Computed values

Crystal  Symmetry  Theory  Remark  Energy relative to the composition-weighted average of TiHf2NbSi4 and TaHf2NbSi4 in their Pmmm forms [meV/atom]
Hf4 Nb2 Si8 Ta1 Ti1  Cmmm  r2SCAN meta-GGA  doubtful: the cell and its end members may not have kept one structure  -1.219